Calculated properties

Formula & Space group & Method & Formation energy [eV/atom] \\
\hline
Zn2InOF5 & P21 & r2SCAN+rVV10 & -2.45 \\
Li4CuNb5O10 & P-6m2 & r2SCAN+U & -2.54 \\